MgFeClI2Br, sheet by DFT (PBEsol) (remark: doubtful) → mixing enthalpy ΔH_mix with respect to MgFeClBr₃ and MgFeClI₃ in the same 2D structure -7.582 meV atom⁻¹